First-principles data

formula, space group, system, method, remark, result
SrPt2GaAl, I-4m2, -, MS0, -, E_f -0.95 eV per atom
InO, I4/mmm, -, DFT (r2SCAN), -, wavenumber of the lowest-lying optical phonon at the Brillouin zone centre (negative if imaginary) 135.5 cm^-1
ordered K0.5Li0.5NbO3, R3, -, DFT (r2SCAN), doubtful, hole conductivity effective mass (directional harmonic mean) 2.305 m₀
Au5AgPt2, I4/mmm, uniaxial strain ∥ [110]: -3%, EAM (force field), -, cell volume per atom 16.3 Å³/atom